Calculated properties

compound & symmetry & case & functional & remark & result \\
\hline
tetragonal Co1 Si2 Ti2 & P4/mbm, #127 & (100) slab, film thickness 11.8 Å & DFT-LDA & - & density of states within about 0.2 eV of the Fermi energy 0.539 states/eV per atom \\
Cu1 In2 Ni2 & - & (112̄0) thin film, approximately 8 Å thick, indexed in the ordered unit cell, with Al on the outermost In sites & HISS & - & computed E_gap 0.00 eV \\
MgLa2Au3Ga4 & P-4m2 & neutral Ga vacancy (site 3 of 3), 30-atom cell & HSE & - & density of states within about 0.4 eV of the Fermi energy 0.418 states/eV per atom \\
tetragonal Ga1 Sb1 Sn2 & I4̄2d, #122 & (110) slab, film thickness 11.2 Å & HSEsol & - & computed E_gap 0.00 eV \\
tetragonal Ni2 Si2 Ti1 & P4/nmm, #129 & - & GGA-PBEsol & without LO-TO splitting & maximum zone-center phonon frequency (no LO-TO splitting) 480 cm^-1 \\
HfFeGe & P4/nmm & - & HSE & doubtful: it includes the strain energy of another functional's geometry & formation energy per atom -0.17 eV atom⁻¹ \\
orthorhombic Al2 Mg1 O4 & Cmcm, #63 & Ni_{Al} center, site fraction 1/20 & HISS & - & computed widest gap in the density of states around EF 3.528 eV; computed HOMO-LUMO energy gap ΔEHL 3.528 eV; total spin magnetic moment of the cell 1 μ_B; maximum local spin moment 0.884 μ_B \\
NaLiZnTe2 & P3m1 & (11-20) surface, 13.3 Å film & MS-B86bl & - & conduction band minimum below the vacuum level 2.97 eV \\
tetragonal Au2 Ga1 Y3 & P4/mmm, #123 & - & PET-MAD-S 1.6 (machine-learned potential) & - & polycrystalline shear modulus in the Voigt-Reuss-Hill approximation 29.20 GPa; Young's modulus (Voigt–Reuss–Hill average) 77.32 GPa; c11 103.2 GPa; c12 55.89 GPa; c13 56.29 GPa; c33 117.3 GPa \\
Hf4NbN4 & I4/m & (001) surface, 6.8 Å film & HSE & - & work function φ 2.96 eV \\
monoclinic Ge7 Ni3 Pt5 Si1 & Pm, #6 & As_{Ge} center (site 7 of 7), site fraction 1/21 & r²SCAN & - & density of states within about 0.4 eV of the Fermi energy 0.311 states/eV per atom \\
cubic Fe26 Ir1 & Fm3̄m, #225 & - & PBEsol+DMFT & - & largest local d moment surviving at long times in the paramagnet 0.697 μ_B; largest instantaneous d-shell magnetic moment 1.962 μ_B \\
La2Ir4CuGa3 & P-4m2 & neutral Ir vacancy (site 1 of 3), 30-atom cell, from the pure elements & optB88-vdW & doubtful: it includes the strain energy of another functional's geometry & defect formation enthalpy ΔHf 1.12 eV \\
hexagonal Mo3 O8 Zn2 & P6₃mc, #186 & - & DFT-LDA & doubtful: it includes the strain energy of another functional's geometry & formation energy per atom -2.18 eV atom⁻¹ \\
MnV2O4 & I41/amd & Pb substituting for V, 1 in 8 & GGA-PBEsol & not the ground state; doubtful: the cell isn't fully relaxed & substitution energy E_sub 3.40 eV \\
trigonal As2 Se3 & P3̄m1, #164 & atomically thin sheet, thickness 1 layer & rVV10 & - & E_vac − E_VBM 5.59 eV \\
cubic Cu1 Te4 Zr2 & Fd3̄m, #227 & neutral Zr_{Cu} center, supercell of 28 atoms & GGA-PBEsol & - & density of states within about 0.4 eV of the Fermi energy 0.637 states/eV per atom \\
tetragonal Co2 Ge2 Lu1 & I4/mmm, #139 & In_{Ge} center, site fraction 1/10 & GGA-PBEsol & - & substitution energy E_sub 1.85 eV \\
tetragonal C2 Hf1 Ta1 & P4/nmm, #129 & (110) slab, film thickness 11.3 Å & DFT-LDA & doubtful & density of states within about 0.2 eV of the Fermi energy 0.282 states/eV per atom \\
rhombohedral C2 Cd1 Co1 O6 & R3̄, #148 & neutral Cd_{Co} center, 40-atom supercell, referenced to the pure elements & HSE & doubtful: it includes the strain energy of another functional's geometry & defect formation enthalpy ΔHf 1.20 eV \\
monoclinic La4 O4 S3 Se1 & Cm, #8 & - & r²SCAN & doubtful: it includes the strain energy of another functional's geometry & mixing energy relative to LaSO and LaSeO in the Cmce structure 3.551 meV/atom \\
trigonal Ag2 Bi1 In5 Ni2 & P3m1, #156 & - & HSE & - & computed E_gap 0.00 eV \\
monoclinic O5 Se1 U1 & P2₁/m, #11 & atomically thin sheet, 2 ML & HSE06+D3(BJ) & - & computed E_gap 4.15 eV \\
NaLi3Ru4O8 & C2/m & - & r²SCAN & - & density of states within about 0.4 eV of the Fermi energy 0.457 states/eV per atom; mixing energy relative to LiRuO₂ and NaRuO₂ in the Pnnm structure 3.725 meV/atom \\
monoclinic O6 V2 Zn1 & C2, #5 & Te_{V} center, site fraction 1/8 & r²SCAN & - & total spin magnetic moment of the cell 0.998 μ_B; maximum local spin moment 0.150 μ_B \\
BaSi2 & P6/mmm & Li substituting for Si, 1 in 24 & r²SCAN+rVV10 & - & substitution energy E_sub -0.79 eV \\
trigonal Cl6 Cr1 Na1 Tl2 & P3̄m1, #164 & - & HSE & - & maximum local spin moment 2.879 μ_B \\
orthorhombic Ca1 Mg2 Rh1 & Pnma, #62 & - & GGA-PBEsol & - & density of states within about 0.4 eV of the Fermi energy 0.483 states/eV per atom \\
orthorhombic O3 Pd1 Ra2 & Immm, #71 & (001) slab, film thickness 20.2 Å & HSE & - & computed E_gap 1.53 eV \\
trigonal ordered K₀.₅Na₀.₅GeAs & P3m1, #156 & - & HSE & - & volume 25.4 Å3/atom \\
monoclinic Ga3 In2 N6 Sc1 & Cm, #8 & neutral v_{N} center (site 1 of 6), 36-atom supercell, referenced to the pure elements & PET-OMat-S (machine-learned potential) & - & defect formation enthalpy ΔHf 1.42 eV \\
tetragonal Fe7 Mn1 & I4/mmm, #139 & Cr_{Mn} center, site fraction 1/4 & GGA-PBEsol & doubtful & density of states within about 0.4 eV of the Fermi energy 0.977 states/eV per atom; degree of spin polarisation around EF 33.04 %; total spin magnetic moment of the cell 60.77 μ_B; maximum local spin moment 2.381 μ_B \\